DFT results

- Co6Ti7 (10-11) (space group R-3m), 12.5 Å thick film: DFT-r2SCAN vacuum work function 3.8 eV
- Fe4Mn3 (100) (space group C2/m), 8.0 Å thick film: HISS (remark: doubtful) vacuum work function 4.0 eV
- Cu6Al (space group R-3m), (11-20) surface, 3.9 Å film: DFT-PBEsol vacuum work function 4.6 eV
- Ga3La (001) (space group C2/m), 20.8 Å thick film: BEEF-vdW vacuum work function 4.0 eV
- LuFe4Ge2, (100) film, about 10 Å thick, with Pb for the outermost Ge: DFT-HSE06 (remark: doubtful) vacuum work function 4.5 eV
- TiTaSb (space group I4/mmm), (100) surface, 8.0 Å film: DFT (LDA) vacuum work function 4.5 eV
- tetragonal pentavanadium trisilicide (101), 10.4 Å thick film: DFT-HSE06 vacuum work function 4.3 eV
- Ni3Sb (100) (space group I4/mmm), 7.3 Å thick film: HISS vacuum work function 4.7 eV